NiAl7 in C2/m
functional: EAM (force field)
Hill shear modulus: 32.89 GPa
Young's modulus (Voigt–Reuss–Hill average): 87.68 GPa
Poisson's ratio (Voigt–Reuss–Hill average): 0.333
longitudinal sound speed in the polycrystalline material: 6.237 km/s
transverse wave speed cT in a polycrystalline solid: 3.120 km/s
θD from the mean sound velocity: 420.6 K

TiSnO in P3m1
functional: MACE-MPA-0 (machine-learned potential)
remark: doubtful: it relaxed to a cell whose proportions differ from the given one's by over 8%
Hill shear modulus: 18.03 GPa
Young's modulus (Voigt–Reuss–Hill average): 48.67 GPa
c11: 130.3 GPa
c12: 75.20 GPa
c13: 13.48 GPa
c33: 70.65 GPa

Sn3SeTe2 in P-3m1
functional: LDA
Hill shear modulus: 33.20 GPa
Young's modulus (Voigt–Reuss–Hill average): 82.61 GPa
c11: 97.00 GPa
c12: 24.81 GPa
c13: 40.98 GPa
c33: 76.63 GPa

Mn3Zn2Ga in P4/mmm
functional: PET-OMat-S (machine-learned potential)
Hill shear modulus: 66.14 GPa
Young's modulus (Voigt–Reuss–Hill average): 161.6 GPa
c11: 179.9 GPa
c12: 53.00 GPa
c13: 67.92 GPa
c33: 136.4 GPa